DFT results

Calculations on a (100)-oriented surface of RaTe [Fm-3m] with the study of adsorption in HSE06+D4 (starting from r2SCAN+rVV10's structures) yield an adsorption energy of S by HSE06+D4 of 0.16 eV.
With RPBE, we obtain for a (0001)-oriented surface of NiRh3 [P6_3/mmc] an adsorption energy of N by RPBE of -0.32 eV, an adsorption energy of O by RPBE of 0.44 eV and an adsorption energy of N less that of O by RPBE of -0.76 eV.
With DFT (r2SCAN), we obtain for a (001)-oriented surface of SmRh2Si2 [I4/mmm] (alternate slab termination) a surface energy of 1.67 J/m2.
Calculations on TlV4S8 [R3m] with DFT (r2SCAN) yield a formation energy of -1.02 eV/atom.